Simulation summary

LaScTl2Se4 (P2/m), neutral antisite La on the Tl sublattice (La_Tl) (site 1 of 2), supercell of 32 atoms by r2SCAN+rVV10 (remark: doubtful) → total magnetization of the cell 0.486 μ_B, maximum site-projected spin moment 0.113 μ_B
KNaSmTaO5(100) (P4/nmm), 5.7-Å-thick slab by HSE06 → magnetic moment 0.56 μB/atom